According to DFT-r2SCAN, a Zn atom (bonded to 4 O; 3.07 Å from the defect) at an O vacancy holding one H (charge +1; as H on metal; the missing O was bonded to 1 Ga and 3 Zn; nearest metals Ga at 1.8 Å, Zn at 2.0 Å, Zn at 2.3 Å, Zn at 3.1 Å and Ga at 3.4 Å) in amorphous Ga-Zn oxide (Ga:Zn = 1:2) (remark: not checked against measurements; a learned potential made the glass; includes a lasting rearrangement of the glass; without the cell's charged background, about 0.2 eV higher per unit of positive charge; with the core hole its sign may differ) has a Zn 1s XPS binding energy shift (initial-state approximation) referenced to the mean of all Zn sites in the defect-free film of 0.28 eV and a defect-induced initial-state shift in the Zn 1s binding energy of the same atom of 0.24 eV. According to DFT-r2SCAN, a Zn atom (with a share of the trapped electrons; neighbours O at 1.94, 1.97 and 2.12 Å; nearest metal In at 2.64 Å; 4.17 Å from the defect) at interstitial H (charge -1; as a hydroxyl; nearest metals Zn at 2.2 Å, Zn at 2.4 Å, Zn at 2.5 Å, In at 2.7 Å and In at 2.7 Å) in indium zinc oxide (amorphous, 1 In per 2 Zn) (remark: not checked against measurements; a learned potential made the glass; metals trap two of the electrons, and in HSE06 such forms are almost never as stable as charge +1; includes a lasting rearrangement of the glass; without the cell's charged background, about 0.2 eV higher per unit of positive charge; with the core hole its sign may differ) has a Zn 1s XPS binding energy shift (initial-state approximation) referenced to the mean of all Zn sites in the defect-free film of 1.01 eV and a defect-induced initial-state shift in the Zn 1s binding energy of the same atom of 1.06 eV. At the DFT-r2SCAN level, a Zn atom (bonded to 4 O; 2.86 Å from the defect) at interstitial H (charge +1; as a hydroxyl; nearest metals Zn at 2.2 Å, Zn at 2.5 Å, Ga at 2.7 Å, Zn at 2.7 Å and Ga at 2.8 Å) in amorphous Ga-Zn oxide (Ga:Zn = 1:1) (remark: not checked against measurements; a learned potential made the glass; includes a lasting rearrangement of the glass; without the cell's charged background, about 0.2 eV higher per unit of positive charge; with the core hole its sign may differ) shows a Zn 1s XPS binding energy shift (initial-state approximation) referenced to the mean of all Zn sites in the defect-free film of -0.03 eV and a defect-induced initial-state shift in the Zn 1s binding energy of the same atom of 0.16 eV. According to DFT-r2SCAN, a Zn atom (bonded to 4 O; 3.44 Å from the defect) at an O vacancy holding two H (charge 0; as two H on metals; the missing O was bonded to 4 Zn; nearest metals Zn at 1.7 Å, Zn at 2.0 Å, Zn at 2.1 Å, Zn at 2.6 Å and In at 3.1 Å) in indium zinc oxide (amorphous, 1 In per 5 Zn) (remark: not checked against measurements; a learned potential made the glass; with the core hole its sign may differ) has a Zn 1s XPS binding energy shift (initial-state approximation) referenced to the mean of all Zn sites in the defect-free film of -0.10 eV and a defect-induced initial-state shift in the Zn 1s binding energy of the same atom of 0.03 eV. At the DFT-r2SCAN level, a Zn atom (bonded to 4 O; 2.15 Å from the defect) at an O vacancy holding two H (charge 0; as two H on metals; the missing O was bonded to 2 Ga and 1 Zn; nearest metals Ga at 1.6 Å, Ga at 2.1 Å, Zn at 2.1 Å, Ga at 3.2 Å and In at 3.5 Å) in amorphous phase of In-Ga-Zn-O with 10:1:1 cation stoichiometry (remark: not checked against measurements; a learned potential made the glass; includes a lasting rearrangement of the glass; with the core hole its sign may differ) shows a Zn 1s XPS binding energy shift (initial-state approximation) referenced to the mean of all Zn sites in the defect-free film of 0.31 eV and a defect-induced initial-state shift in the Zn 1s binding energy of the same atom of 0.26 eV. At the DFT-r2SCAN level, a Zn atom (bonded to 4 O; 3.88 Å from the defect) at an O vacancy (charge 0; the missing O was bonded to 1 Ga and 2 Zn; nearest metals Ga at 1.4 Å, Zn at 1.5 Å, Zn at 2.1 Å, Zn at 3.1 Å and In at 3.5 Å) in amorphous phase of In-Ga-Zn-O with 2:1:3 cation stoichiometry (remark: not checked against measurements; a learned potential made the glass; with the core hole its sign may differ) shows a Zn 1s XPS binding energy shift (initial-state approximation) referenced to the mean of all Zn sites in the defect-free film of -0.35 eV and a defect-induced initial-state shift in the Zn 1s binding energy of the same atom of 0.01 eV. According to DFT-r2SCAN, a Zn atom (bonded to 6 O; 3.82 Å from the defect) at interstitial H (charge -1; as H on metal; nearest metals Ga at 1.7 Å, Zn at 1.8 Å, Ga at 2.2 Å, Zn at 3.0 Å and Ga at 3.1 Å) in gallium zinc oxide (amorphous, 2 Ga per 1 Zn) (remark: not checked against measurements; a learned potential made the glass; usually not the lowest form at this charge; without the cell's charged background, about 0.2 eV higher per unit of positive charge; with the core hole its sign may differ) has a Zn 1s XPS binding energy shift (initial-state approximation) referenced to the mean of all Zn sites in the defect-free film of -0.46 eV and a defect-induced initial-state shift in the Zn 1s binding energy of the same atom of -0.12 eV. At the DFT-r2SCAN level, a Zn atom (bonded to 4 O; 3.30 Å from the defect) at interstitial H (charge +1; as a hydroxyl; nearest metals Zn at 2.6 Å, In at 2.7 Å, In at 3.0 Å, In at 3.0 Å and In at 3.0 Å) in amorphous In-Ga-Zn oxide (In:Ga:Zn = 2:1:1) (remark: not checked against measurements; a learned potential made the glass; includes a lasting rearrangement of the glass; without the cell's charged background, about 0.2 eV higher per unit of positive charge; with the core hole its sign may differ) shows a Zn 1s XPS binding energy shift (initial-state approximation) referenced to the mean of all Zn sites in the defect-free film of -0.35 eV and a defect-induced initial-state shift in the Zn 1s binding energy of the same atom of -0.15 eV. According to DFT-r2SCAN, a Zn atom (bonded to 5 O; 3.85 Å from the defect) at interstitial H (charge +1; as a hydroxyl; nearest metals Zn at 2.4 Å, Zn at 2.4 Å, In at 2.6 Å, Ga at 2.7 Å and In at 2.9 Å) in amorphous phase of In-Ga-Zn-O with 5:1:6 cation stoichiometry (remark: not checked against measurements; a learned potential made the glass; without the cell's charged background, about 0.2 eV higher per unit of positive charge; with the core hole its sign may differ) has a Zn 1s XPS binding energy shift (initial-state approximation) referenced to the mean of all Zn sites in the defect-free film of -0.22 eV and a defect-induced initial-state shift in the Zn 1s binding energy of the same atom of -0.25 eV. According to DFT-r2SCAN, a Zn atom (bonded to 4 O; 2.84 Å from the defect) at interstitial H (charge -1; as H on metal; nearest metals In at 1.7 Å, Ga at 2.6 Å, In at 2.7 Å, Ga at 2.8 Å and Zn at 2.8 Å) in amorphous phase of In-Ga-Zn-O with 1:4:1 cation stoichiometry (remark: not checked against measurements; a learned potential made the glass; usually not the lowest form at this charge; without the cell's charged background, about 0.2 eV higher per unit of positive charge; with the core hole its sign may differ) has a Zn 1s XPS binding energy shift (initial-state approximation) referenced to the mean of all Zn sites in the defect-free film of -0.20 eV and a defect-induced initial-state shift in the Zn 1s binding energy of the same atom of -0.15 eV. According to DFT-r2SCAN, a Zn atom (bonded to 4 O; 2.57 Å from the defect) at interstitial H (charge +1; as a hydroxyl; nearest metals Zn at 2.4 Å, Zn at 2.4 Å, Zn at 2.6 Å, In at 2.6 Å and In at 2.9 Å) in amorphous In-Zn oxide (In:Zn = 1:3) (remark: not checked against measurements; a learned potential made the glass; without the cell's charged background, about 0.2 eV higher per unit of positive charge; with the core hole its sign may differ) has a Zn 1s XPS binding energy shift (initial-state approximation) referenced to the mean of all Zn sites in the defect-free film of 0.12 eV and a defect-induced initial-state shift in the Zn 1s binding energy of the same atom of 0.02 eV. At the DFT-r2SCAN level, a Zn atom (bonded to 4 O; 3.25 Å from the defect) at interstitial H (charge +1; as a hydroxyl; nearest metals Zn at 2.4 Å, In at 2.5 Å, Zn at 2.5 Å, In at 2.6 Å and Zn at 2.7 Å) in amorphous phase of In-Ga-Zn-O with 1:1:4 cation stoichiometry (remark: not checked against measurements; a learned potential made the glass; includes a lasting rearrangement of the glass; without the cell's charged background, about 0.2 eV higher per unit of positive charge; with the core hole its sign may differ) shows a Zn 1s XPS binding energy shift (initial-state approximation) referenced to the mean of all Zn sites in the defect-free film of 0.30 eV and a defect-induced initial-state shift in the Zn 1s binding energy of the same atom of -0.04 eV. According to DFT-r2SCAN, a Zn atom (bonded to 5 O; to 4 O without the defect; 2.65 Å from the defect) at an O vacancy holding two H (charge 0; as two H on metals; the missing O was bonded to 2 In, 1 Ga and 1 Zn; nearest metals Zn at 1.7 Å, Ga at 2.0 Å, In at 2.8 Å, In at 2.8 Å and In at 3.2 Å) in amorphous phase of In-Ga-Zn-O with 3:2:1 cation stoichiometry (remark: not checked against measurements; a learned potential made the glass; includes a lasting rearrangement of the glass; with the core hole its sign may differ) has a Zn 1s XPS binding energy shift (initial-state approximation) referenced to the mean of all Zn sites in the defect-free film of 0.06 eV and a defect-induced initial-state shift in the Zn 1s binding energy of the same atom of -0.31 eV. According to DFT-r2SCAN, a Zn atom (with a share of the trapped electrons; neighbours O at 1.95, 2.05 and 2.06 Å; nearest metal Ga at 2.46 Å; 4.11 Å from the defect) at interstitial H (charge -1; as a hydroxyl; nearest metals Ga at 2.4 Å, Ga at 2.5 Å, Zn at 2.8 Å, Ga at 2.9 Å and Ga at 3.0 Å) in amorphous Ga-Zn oxide (Ga:Zn = 5:1) (remark: not checked against measurements; a learned potential made the glass; metals trap two of the electrons; includes a lasting rearrangement of the glass; without the cell's charged background, about 0.2 eV higher per unit of positive charge; with the core hole its sign may differ) has a Zn 1s XPS binding energy shift (initial-state approximation) referenced to the mean of all Zn sites in the defect-free film of 0.45 eV and a defect-induced initial-state shift in the Zn 1s binding energy of the same atom of 0.57 eV. According to DFT-r2SCAN, a Zn atom (bonded to 4 O and 1 H; to 4 O without the defect; 1.90 Å from the defect) at an O vacancy holding two H (charge +2; as one H on metal and a hydroxyl; the missing O was bonded to 2 Ga and 1 Zn; nearest metals Ga at 1.7 Å, Zn at 2.1 Å, Ga at 2.9 Å, Ga at 3.1 Å and Zn at 3.3 Å) in amorphous phase of In-Ga-Zn-O with 1:2:1 cation stoichiometry (remark: not checked against measurements; a learned potential made the glass; includes a lasting rearrangement of the glass; without the cell's charged background, about 0.2 eV higher per unit of positive charge; with the core hole its sign may differ) has a Zn 1s XPS binding energy shift (initial-state approximation) referenced to the mean of all Zn sites in the defect-free film of 0.72 eV and a defect-induced initial-state shift in the Zn 1s binding energy of the same atom of 0.58 eV. According to DFT-r2SCAN, a Zn atom (bonded to 3 O; to 4 O without the defect; 2.40 Å from the defect) at an O vacancy (charge 0; the missing O was bonded to 2 Ga and 1 Zn; nearest metals Ga at 1.5 Å, Ga at 1.6 Å, Zn at 2.4 Å, Ga at 3.3 Å and Zn at 3.5 Å) in amorphous phase of In-Ga-Zn-O with 1:3:6 cation stoichiometry (remark: not checked against measurements; a learned potential made the glass; with the core hole its sign may differ) has a Zn 1s XPS binding energy shift (initial-state approximation) referenced to the mean of all Zn sites in the defect-free film of 0.91 eV and a defect-induced initial-state shift in the Zn 1s binding energy of the same atom of 1.06 eV.